According to TASK, MgZn₂SeTe₂ [P3m1] has an effective mass of electrons of 0.21 m0.
According to rVV10, RbTaSCl₄ [C2] has an effective mass of electrons of 1.49 m0.
At the DFT-r2SCAN level, ordered MgSn₀.₅Ge₀.₅S₃ [R3] (remark: doubtful) shows an effective mass of electrons of 0.66 m0.
At the DFT (LDA) level, ordered Mg₀.₅Hg₀.₅Se₀.₂₅Te₀.₇₅ [P4̄m2] shows an effective mass of electrons of 0.06 m0.
At the DFT-r2SCAN level, Ge₂AsPSe₂ [P1̄] (remark: doubtful) shows an effective mass of electrons of 0.58 m0.
According to DFT-PBEsol, NaBaAgPbSe₄ [I4̄] (remark: doubtful: the gap is so narrow that the bands may be inverted) has an effective mass of electrons of 0.22 m0.
At the DFT-PBEsol level, TaInF₆ [Fm3̄m] shows an effective mass of electrons of 3.28 m0.
According to DFT-r2SCAN, NaSr₂InI₅Br [P1] has an effective mass of electrons of 0.91 m0.
According to DFT-HSE06, Cs2PbF6 [P-3m1] has an effective mass of electrons of 0.96 m0.
At the r2SCAN+D3(BJ)-ATM level, Cu₂AgAl₃S₆ [C2] shows an effective mass of electrons of 0.25 m0.
According to vdW-DF3-opt1, ScClI2 [C2/m] (remark: doubtful) has an effective mass of electrons of 1.31 m0.
According to TASK, BiAlPAs [Cc] has an effective mass of electrons of 0.23 m0.
At the DFT-r2SCAN level, Hf3SnS8 [P2] shows an effective mass of electrons of 0.61 m0.
At the vdW-DF-cx level, BiSb₃P₄O₄ [P1] (remark: doubtful) shows an effective mass of electrons of 0.32 m0.
According to DFT-r2SCAN, Ag₂HgGeS₂TeSe [P1] (remark: doubtful: the gap is so narrow that the bands may be inverted) has an effective mass of electrons of 0.07 m0.
According to AK13, Cd₄Mg₃Se₂Te₅ [R3m] has an effective mass of electrons of 0.34 m0.
At the vdW-DF3-opt2 level, Ga₂TeSSe [Cc] shows an effective mass of electrons of 0.36 m0.
According to WC, Na₂SrPbCl₆ [R3] has an effective mass of electrons of 1.30 m0.
According to DFT-HSE06, Hf₅SnSe₁₂ [F222] has an effective mass of electrons of 0.52 m0.
At the TPSS level, Al₃NP₂ [P3m1] shows an effective mass of electrons of 0.19 m0.
At the DFT-r2SCAN level, ordered In₀.₄Al₀.₆P [R3m] shows an effective mass of electrons of 0.35 m0.
At the DFT-PBEsol level, CsCdP [P63/mmc] shows an effective mass of electrons of 0.05 m0.
According to DFT-HSE06, ordered Mg₀.₂Zn₀.₈Se [R3m] has an effective mass of electrons of 0.14 m0.
According to DFT (LDA), CsLiMgS2 [I-4m2] has an effective mass of electrons of 0.43 m0.